DFT results

DFT (PBEsol) run on Sr2OsH6 (space group Fm-3m), (110) surface, 5.3 Å film finished: conduction band minimum below the vacuum level = 1.70 eV
hybrid DFT (HSE06) run on NiPdF6 (space group R-3, rhombohedral), (11-20) face, 4.9 Å film finished: conduction band minimum below the vacuum level = 6.77 eV
hybrid DFT (HSE06) run on Pb4Mg3Se7 (space group C2/m, monoclinic), (100) face, 8.3 Å film finished: conduction band minimum below the vacuum level = 4.16 eV
DFT (PBEsol) run on LiPoO2Br (space group P21/m, monoclinic), (010) face, 6.1 Å film finished: conduction band minimum below the vacuum level = 3.28 eV
DFT (PBEsol) run on AgRbI2 (space group I-4m2, tetragonal), (100) face, 6.7 Å film (remark: doubtful: the cell's symmetry or starting geometry may have kept it from a lower structure) finished: conduction band minimum below the vacuum level = 2.47 eV
hybrid DFT (HSE06) run on Al2S3, sheet finished: conduction band minimum below the vacuum level = 3.42 eV
DFT (r2SCAN) run on ordered K0.5Na0.5GeAs (space group P3m1, trigonal), (11-20) face, 3.8 Å film finished: conduction band minimum below the vacuum level = 2.18 eV
vdW-DF3-opt1 run on BeBaPH (space group P3m1, trigonal), (11-20) face, 17.9 Å film finished: conduction band minimum below the vacuum level = 2.45 eV
DFT (r2SCAN) run on BeSiSb2 (space group I-42d, tetragonal), (110) face, 10.2 Å film finished: conduction band minimum below the vacuum level = 4.68 eV
HSEsol run on IrF3 (space group R-3c), (10-10) surface, 5.7 Å film finished: conduction band minimum below the vacuum level = 5.57 eV
rVV10 run on ordered Sn0.8Ge0.2S0.8Se1.2 (space group Cm, monoclinic), ultrathin sheet, 1 layer finished: conduction band minimum below the vacuum level = 5.69 eV
r2SCAN+SOC run on ordered WSe0.5Te1.5 (space group Cm, monoclinic), ultrathin sheet, 4 layers (remark: doubtful) finished: conduction band minimum below the vacuum level = 3.54 eV